Calculated properties

Ru₂Co₂YB₄ (space group Pmmn, orthorhombic) by r2SCAN -> shear modulus 117 GPa, Young's modulus 304 GPa
RuNa₂SbO₆ (space group R-3, rhombohedral) by r2SCAN -> volume 12.6 Å³/atom
NbBiO₃Se (space group P2₁/m, monoclinic) by PBE -> density 5.90 g/cm³, energy above competing phases 69 meV/atom, cohesive energy 5.37 eV/atom
BaSe (barium selenide) (space group P6₃/mmc, hexagonal) by r2SCAN+rVV10 -> density 4.10 g/cm³, energy above competing phases 180 meV/atom, cohesive energy 4.68 eV/atom [observed: BaSe (Fm-3m): cohesive energy = 191 kcal/mol, or 4.14 eV per atom (298 K); BaSe (cubic, Fm-3m): density = 5.02 g/cm³ (298 K)]
Mg(O2)2 (space group Pna21) by r2SCAN+rVV10 -> magnetic moment 0.00 μB/atom
Ni₂Nb (space group Fd-3m, cubic) by r2SCAN -> density 9.10 g/cm³, energy above competing phases 62 meV/atom, cohesive energy 5.44 eV/atom, states at Fermi level 0.63 per eV per atom
Sn₃Zr₅P (space group P6₃/mcm, hexagonal) by r2SCAN -> volume 21.2 Å³/atom
Be₁₀B₃C₂ (space group I4/mmm, tetragonal) by r2SCAN -> density 2.18 g/cm³, cohesive energy 4.83 eV/atom, states at Fermi level 0.16 per eV per atom
Mn₆Na₅Sb₄As₂ (space group Cmm2, orthorhombic) by r2SCAN -> volume 24.3 Å³/atom
FeCuNa₂O₄ (space group C2/m, monoclinic) by r2SCAN+U -> formation energy -1.49 eV/atom
Ir₉Ca₅B₂Sb₂ (space group P-6m2, hexagonal) by PBE -> volume 17.5 Å³/atom
BiCa₂F₇ (space group Imm2, orthorhombic) by HSE06 -> formation energy -3.35 eV/atom
SrRe2P2 (space group I4/mmm) by PBE -> formation energy -0.49 eV/atom
Cu₃Pt₂La (space group P6/mmm, hexagonal) by r2SCAN -> magnetic moment 0.00 μB/atom
RbSiH3 (space group P21/m) by r2SCAN -> formation energy -0.19 eV/atom
MgLi₂S₂ (space group P-3m1, trigonal) by r2SCAN -> formation energy -1.55 eV/atom